First-principles data

- triclinic C₂H₇N₃O₂ [P1̄]: rVV10 theoretical band-gap energy 3.4 eV
- Na4SrTe2F2 [P4/mmm], at 4 GPa: optB88-vdW (remark: doubtful: the gap is so narrow that the bands may be crossed or inverted) theoretical band-gap energy 0.1 eV
- RuO4 [C2/c], at 1 GPa: HSE06+D3 theoretical band-gap energy 3.8 eV
- W5Mo7 [P2/m], -2% biaxial strain in the (001) plane: DFT-r2SCAN first-shell Mo bond distance (max.) 2.785 Å, strain perpendicular to the (001) plane 1.865 %
- trigonal ordered In₀.₁₂₅Ga₀.₈₇₅Se₀.₈₇₅S₀.₁₂₅ [P3m1], (0001) in-plane biaxial strain of +3%, no out-of-plane cell relaxation: r2SCAN+D3(BJ) CBM effective mass 0.14 m_0
- trigonal ordered RbCdP₀.₅As₀.₅ [P3m1]: PET-MAD-S 1.6 (machine-learned potential) bulk modulus 27 GPa
- lithium niobate-type ZnGeO₃, under 3 GPa: DFT-r2SCAN cell volume per atom 9 Å³ per atom
- triclinic Li₇Nb₁₂N₂₄ [P1̄], with the lattice vectors of Li₇Nb₁₂O₂₄: DFT-r2SCAN ΘD (elastic) 428.3 K
- rhombohedral ordered CdS₀.₅Se₀.₅ [R3̄m]: HSE12s theoretical direct gap Eg,dir 0.895 eV
- tetragonal MnCoFe₂ [P4/mmm], uniaxial strain ε = +1.5% along [001]: DFT (LDA) magnetization M 1.6 Bohr magnetons per atom
- triclinic PbNb₂O₂F₈ [P1̄]: r2SCAN+rVV10 cell volume per atom 18 Å³ per atom
- cubic ZrPd₇ [Fm3̄m], under 3 GPa: SevenNet-l3i5 (machine-learned potential) bulk modulus 199 GPa
- TiIrRhGa [I-4m2]: DFT-r2SCAN N(E) within ~0.2 eV of EF 0.254 states/eV per atom, average Fermi velocity 6.947 10⁵ m/s
- Mn8Ge [I4/mmm], +1.6% biaxial strain in the (001) plane, other dimensions held: HSEsol theoretical band-gap energy 0.0 eV
- orthorhombic Rb₃AgNa₂Li₂Te₄ [Fmm2]: DFT-PBEsol direction-averaged hole mass mh (harmonic mean) 0.582 m_0
- GeSi4 [I41/amd]: DFT-PBEsol elastic constant C33 148.6 GPa, elastic constant C44 71.73 GPa, Poisson's ratio (Hill) 0.225, empirical Vickers hardness estimate 9.018 GPa, vL (polycrystal) 7.500 km/s, vt (polycrystal) 4.466 km/s; vs lab value: Si0.8Ge0.2 (alloy, Fd-3m): Poisson's ratio 0.235 (polycrystal, n-type, ball milled and hot pressed), nanoindentation hardness 13.7 GPa (polycrystal, n-type, spark plasma sintered)
- rhombohedral Ag₂WBr₆ [R3̄], (0001)-plane biaxial strain: -0.75%: rev-vdW-DF2 reflectance (589 nm) 15.05 %, real refractive index (589 nm) 2.068, extinction coefficient k at 589 nm 0.570, real refractive index (193 nm) 2.308, extinction coefficient k at 193 nm 1.279
- Ag3PSe4 [Pmn21], +1.6% biaxial strain in the (100) plane: DFT-r2SCAN unit cell dimension a 7.838 Å, unit-cell parameter b 7.455 Å, cell parameter along the c axis 6.779 Å, density ρ 5.622 g/cm³, average nearest-neighbor distance ⟨dNN⟩ 2.382 Å, shortest Ag–X distance (X in the first shell) 2.623 Å
- orthorhombic RhSn₂ [Cmce]: PBEsol+DMFT largest paramagnetic-state d-shell local moment at long times 0.029 μB, maximum instantaneous local moment of a d shell 1.129 μB, m*/m_band 1.045
- monoclinic ordered Ga₀.₂₅Sc₀.₇₅N [C2/m]: DFT-PBEsol cell volume per atom 11 Å³ per atom
- orthorhombic Fe₃PtNi₄ [Pmmm], uniaxial strain ε = -0.5% along [100]: PET-OMat-S (machine-learned potential) strain energy Es 0.239 meV/atom, axial stress under uniaxial loading (tensile positive) -1.266 GPa
- ZrMo2 [Fd-3m], on the lattice of ZrCo2: DFT-r2SCAN lowest optical-branch frequency at the BZ center (negative for an imaginary mode) 147.9 cm^-1
- CaPd5AlGa [Cmmm]: DFT-r2SCAN N(E) within ~0.4 eV of EF 0.322 states/eV per atom, E − E(I4mm ordering) -0.592 meV/atom
- tetragonal Pt₂PdSi₂ [P4/mbm]: rMS-RPBEl (remark: doubtful: it includes the strain energy of another functional's geometry) formation enthalpy -0.5 eV per atom